Relaxed structures from a DFT study of C2H2 adsorbed on Al-terminated NiAl(100)

They can include metastable forms and reference structures, such as a clean host or a free molecule. Learned potentials proposed many of the starting structures, and made any amorphous part.

A slab (Al48C2H2Ni36), relaxed in rev-vdW-DF2 with the first 48 atoms held:
88
Lattice="10.3862 0 0 -3.9947 9.5872 0 0 0 25" pbc="T T F"
Al 1.997 0.4 6
Al 5.992 1.198 6
Al -0.399 1.997 6
Al 3.595 2.796 6
Al 7.59 3.595 6
Al 1.198 4.394 6
Al 5.193 5.193 6
Al -1.198 5.992 6
Al 2.796 6.791 6
Al 6.791 7.59 6
Al 0.399 8.389 6
Al 4.394 9.188 6
Ni 0 0 7.44
Ni 3.995 0.799 7.44
Ni 7.989 1.598 7.44
Ni 1.598 2.397 7.44
Ni 5.593 3.196 7.44
Ni -0.799 3.995 7.44
Ni 3.196 4.794 7.44
Ni 7.19 5.593 7.44
Ni 0.799 6.392 7.44
Ni 4.794 7.19 7.44
Ni -1.598 7.989 7.44
Ni 2.397 8.788 7.44
Al 1.997 0.4 8.881
Al 5.992 1.198 8.881
Al -0.399 1.997 8.881
Al 3.595 2.796 8.881
Al 7.59 3.595 8.881
Al 1.198 4.394 8.881
Al 5.193 5.193 8.881
Al -1.198 5.992 8.881
Al 2.796 6.791 8.881
Al 6.791 7.59 8.881
Al 0.399 8.389 8.881
Al 4.394 9.188 8.881
Ni 0 0 10.321
Ni 3.995 0.799 10.321
Ni 7.989 1.598 10.321
Ni 1.598 2.397 10.321
Ni 5.593 3.196 10.321
Ni -0.799 3.995 10.321
Ni 3.196 4.794 10.321
Ni 7.19 5.593 10.321
Ni 0.799 6.392 10.321
Ni 4.794 7.19 10.321
Ni -1.598 7.989 10.321
Ni 2.397 8.788 10.321
Al 1.992 0.362 11.781
Al 5.997 1.236 11.782
Al -0.385 1.969 11.785
Al 3.629 2.816 11.781
Al 7.605 3.569 11.767
Al 1.231 4.391 11.785
Al 5.163 5.197 11.767
Al -1.168 5.988 11.766
Al 2.764 6.793 11.785
Al 6.776 7.616 11.766
Al 0.367 8.369 11.781
Al 4.379 9.217 11.786
Ni 7.19 5.593 13.003
Ni 3.994 0.797 13.224
Ni 1.68 2.342 13.197
Ni -0.77 3.976 13.183
Ni 4.764 7.21 13.183
Ni 2.315 8.842 13.198
Ni 8.018 1.645 13.348
Ni 5.666 3.305 13.32
Ni 3.227 4.838 13.346
Ni 0.769 6.347 13.345
Ni -1.669 7.883 13.316
Ni 6.362 9.543 13.344
Al 2.013 0.355 14.613
Al 5.975 1.243 14.61
Al -0.325 2.017 14.623
Al 3.643 2.798 14.611
Al 1.21 4.319 14.623
Al 2.785 6.866 14.624
Al 0.352 8.386 14.613
Al 4.321 9.17 14.624
Al 7.654 3.665 14.723
Al 5.231 5.28 14.721
Al -1.237 5.909 14.718
Al 6.728 7.524 14.716
C 7.822 5.177 16.095
C 6.56 6.018 16.094
H 8.212 4.924 17.094
H 6.175 6.282 17.092

A slab (Al48C2H2Ni36), relaxed in rev-vdW-DF2 with the first 48 atoms held:
88
Lattice="10.3862 0 0 -3.9947 9.5872 0 0 0 25" pbc="T T F"
Al 1.997 0.4 6
Al 5.992 1.198 6
Al -0.399 1.997 6
Al 3.595 2.796 6
Al 7.59 3.595 6
Al 1.198 4.394 6
Al 5.193 5.193 6
Al -1.198 5.992 6
Al 2.796 6.791 6
Al 6.791 7.59 6
Al 0.399 8.389 6
Al 4.394 9.188 6
Ni 0 0 7.44
Ni 3.995 0.799 7.44
Ni 7.989 1.598 7.44
Ni 1.598 2.397 7.44
Ni 5.593 3.196 7.44
Ni -0.799 3.995 7.44
Ni 3.196 4.794 7.44
Ni 7.19 5.593 7.44
Ni 0.799 6.392 7.44
Ni 4.794 7.19 7.44
Ni -1.598 7.989 7.44
Ni 2.397 8.788 7.44
Al 1.997 0.4 8.881
Al 5.992 1.198 8.881
Al -0.399 1.997 8.881
Al 3.595 2.796 8.881
Al 7.59 3.595 8.881
Al 1.198 4.394 8.881
Al 5.193 5.193 8.881
Al -1.198 5.992 8.881
Al 2.796 6.791 8.881
Al 6.791 7.59 8.881
Al 0.399 8.389 8.881
Al 4.394 9.188 8.881
Ni 0 0 10.321
Ni 3.995 0.799 10.321
Ni 7.989 1.598 10.321
Ni 1.598 2.397 10.321
Ni 5.593 3.196 10.321
Ni -0.799 3.995 10.321
Ni 3.196 4.794 10.321
Ni 7.19 5.593 10.321
Ni 0.799 6.392 10.321
Ni 4.794 7.19 10.321
Ni -1.598 7.989 10.321
Ni 2.397 8.788 10.321
Al -0.414 2.001 11.744
Al 3.638 2.792 11.736
Al 2.019 0.366 11.771
Al 5.997 1.185 11.791
Al 7.602 3.601 11.766
Al 1.191 4.424 11.762
Al 5.171 5.188 11.759
Al -1.2 6.029 11.804
Al 2.764 6.785 11.781
Al 6.797 7.602 11.773
Al 0.392 8.355 11.818
Al 4.387 9.193 11.771
Ni 1.631 2.402 13.034
Ni 0.011 0.034 13.193
Ni 5.659 3.204 13.213
Ni -0.789 4.003 13.21
Ni 7.141 5.62 13.197
Ni 4.758 7.17 13.195
Ni 3.987 0.745 13.321
Ni 8.021 1.621 13.335
Ni 3.15 4.784 13.285
Ni 2.416 8.78 13.258
Ni 0.781 6.279 13.424
Ni -1.638 8.068 13.437
Al 3.657 2.792 14.497
Al 6.008 1.202 14.63
Al -0.348 2.015 14.591
Al 7.603 3.649 14.641
Al 5.177 5.186 14.607
Al -1.285 5.973 14.636
Al 2.812 6.783 14.642
Al 6.711 7.606 14.617
Al 4.431 9.171 14.619
Al 1.94 0.552 14.707
Al 1.206 4.228 14.707
Al 0.433 8.353 14.658
C 1.073 1.577 16.26
C 0.796 2.954 16.257
H 0.276 3.349 17.146
H 0.754 1.016 17.155
